Computed values

compound; symmetry; functional; remark; result
BaHfN₂; P4/nmm, tetragonal; r²SCAN + spin-orbit coupling; -; intrinsic carrier concentration at 900 K 6e+15 per cm³
SnTeSe4; P2/m; HSE06 + spin-orbit coupling; -; "intrinsic carrier concentration at 300 K 2.2e+17 per cm³; intrinsic carrier concentration at 600 K 5.8e+18 per cm³; intrinsic carrier concentration at 900 K 2.2e+19 per cm³"
Pr₂BiN; P4/nmm, tetragonal; HSE06; -; "intrinsic carrier concentration at 300 K 1e+20 per cm³; intrinsic carrier concentration at 600 K 1.3e+20 per cm³; intrinsic carrier concentration at 900 K 1.7e+20 per cm³"
AgAl3As2Te2; P-4m2; r²SCAN + spin-orbit coupling; The undoped crystal's own electrons and holes change the coefficient by 10 μV/K or more up to 10¹⁸ per cm³ at 900 K, and the second set's often at heavier doping and lower temperature too. Those values hang on the gap, and on giving electrons and holes the same relaxation time. r2SCAN usually makes a gap too narrow. HSE06 gives these bands a gap of 1.46 eV; "intrinsic carrier concentration at 600 K 1.9e+15 per cm³; intrinsic carrier concentration at 900 K 1.4e+17 per cm³"
Rh₃InSnSe₂; R-3m, rhombohedral; r²SCAN + spin-orbit coupling; The undoped crystal's own electrons and holes change the coefficient by 10 μV/K or more up to 10²⁰ per cm³ at 300 K, up to 10²¹ at 600 K and up to 10²¹ at 900 K, and the second set's often at heavier doping and lower temperature too. Those values, of which some even have their sign reversed, hang on the overlap, and on giving electrons and holes the same relaxation time. r2SCAN can close a real gap. HSE06 gives these bands no gap; "intrinsic carrier concentration at 300 K 5.6e+20 per cm³; intrinsic carrier concentration at 600 K 6.5e+20 per cm³; intrinsic carrier concentration at 900 K 8.2e+20 per cm³"
Ba₂Bi₂O₅; P4/mmm, tetragonal; r²SCAN + spin-orbit coupling; The undoped crystal's own electrons and holes change the coefficient by 10 μV/K or more up to 10²⁰ per cm³ at 300 K, up to 10²⁰ at 600 K and up to 10²⁰ at 900 K, and the second set's often at heavier doping and lower temperature too. Those values, of which some even have their sign reversed, hang on the overlap, and on giving electrons and holes the same relaxation time. r2SCAN can close a real gap. HSE06 gives these bands no gap; "intrinsic carrier concentration at 300 K 2.4e+20 per cm³; intrinsic carrier concentration at 600 K 2.6e+20 per cm³; intrinsic carrier concentration at 900 K 2.8e+20 per cm³"
ScCu4In; F-43m; r²SCAN + spin-orbit coupling; The undoped crystal's own electrons and holes change the coefficient by 10 μV/K or more up to 10²¹ per cm³ at 300 K, up to 10²¹ at 600 K and up to 10²¹ at 900 K, and the second set's often at heavier doping and lower temperature too. Those values hang on the overlap, and on giving electrons and holes the same relaxation time. r2SCAN can close a real gap. HSE06 gives these bands no gap; "intrinsic carrier concentration at 300 K 1.8e+20 per cm³; intrinsic carrier concentration at 600 K 2.3e+20 per cm³; intrinsic carrier concentration at 900 K 3.2e+20 per cm³"
YCuS₂; P2₁2₁2₁, orthorhombic; r²SCAN + spin-orbit coupling; The undoped crystal's own electrons and holes change the coefficient by 10 μV/K or more up to 10¹⁸ per cm³ at 900 K, and the second set's often at heavier doping and lower temperature too. Those values hang on the gap, and on giving electrons and holes the same relaxation time. r2SCAN usually makes a gap too narrow. HSE06 gives these bands a gap of 2.10 eV; intrinsic carrier concentration at 900 K 4.5e+16 per cm³